Simulation summary

Ta<sub>7</sub>MoSi<sub>4</sub> (space group Immm, No. 71), close pair
functional: MS0
remark: doubtful: it includes the strain energy of another functional's geometry
pair association energy (negative favors association): 0.123 eV

Al<sub>12</sub>GeP<sub>7</sub>As<sub>2</sub>Sb<sub>2</sub> (space group P1, No. 1), far pair
functional: LDA
remark: doubtful: it includes the strain energy of another functional's geometry
pair association energy (negative favors association): -0.018 eV

Zr3Ti5PN7 (space group C2), far pair
functional: r2SCAN+rVV10
remark: doubtful: the reference from which the result counts may be unsound
pair association energy (negative favors association): -0.418 eV

Ir<sub>8</sub>Al<sub>7</sub>Co (space group Cmmm, No. 65), middle pair
functional: HISS
remark: doubtful: it includes the strain energy of another functional's geometry
pair association energy (negative favors association): 0.508 eV

La3Zn8GaIn3 (space group P1), far pair
functional: LDA
remark: doubtful: it includes the strain energy of another functional's geometry
pair association energy (negative favors association): 0.004 eV

ZnTa<sub>2</sub>SO<sub>5</sub> (space group Amm2, No. 38), close pair
functional: r²SCAN
pair association energy (negative favors association): -0.878 eV

Ga<sub>4</sub>Al<sub>4</sub>ON<sub>7</sub> (space group Cm, No. 8), close pair
functional: SCAN+rVV10
remark: doubtful: it includes the strain energy of another functional's geometry
pair association energy (negative favors association): 0.381 eV

WV2O5N (space group Pc), far pair
functional: BLYP
remark: doubtful: it includes the strain energy of another functional's geometry
pair association energy (negative favors association): -0.016 eV

Pd<sub>8</sub>TaIn<sub>7</sub> (space group I4mm, No. 107), close pair
functional: HSE06
remark: doubtful: it includes the strain energy of another functional's geometry
pair association energy (negative favors association): -0.359 eV

In4Al4S7I (space group P1), close pair
functional: rMS-RPBEl
remark: doubtful: it includes the strain energy of another functional's geometry
pair association energy (negative favors association): 0.495 eV

Sc<sub>9</sub>NbGe<sub>6</sub> (space group P-31m, No. 162), far pair
functional: HSE12s
remark: doubtful: it includes the strain energy of another functional's geometry
pair association energy (negative favors association): -0.414 eV

Ir<sub>7</sub>SbSi<sub>10</sub> (space group Cm, No. 8), close pair
functional: r²SCAN
remark: doubtful: the reference from which the result counts may be unsound
pair association energy (negative favors association): -0.804 eV

Pt<sub>3</sub>Cu<sub>16</sub>Au<sub>2</sub>Zn<sub>3</sub> (space group P1, No. 1), close pair
functional: r²SCAN
remark: doubtful: the reference from which the result counts may be unsound
pair association energy (negative favors association): 0.032 eV

Ca<sub>4</sub>Mg<sub>2</sub>Pd<sub>5</sub>AuAs<sub>8</sub> (space group P-42m, No. 111), far pair
functional: PET-MAD-S 1.6 (machine-learned potential)
pair association energy (negative favors association): -0.001 eV

Mg5InY8Ga2 (space group I4mm), far pair
functional: PET-OMAD-S (machine-learned potential)
pair association energy (negative favors association): -0.002 eV

TlPb<sub>5</sub>Sn<sub>2</sub>S<sub>4</sub>Se<sub>4</sub> (space group P1, No. 1), middle pair
functional: r²SCAN
pair association energy (negative favors association): -0.167 eV